Computed values

Compound, Space group, Theory, Permittivity at 633 nm (ε1), Permittivity at 633 nm (ε2)
SnMn2CrN, "P4/mmm, no. 123", r2SCAN, 0.40, 21
ordered CaZnGe0.5Si0.5, "P-6m2, no. 187", r2SCAN, 18, 25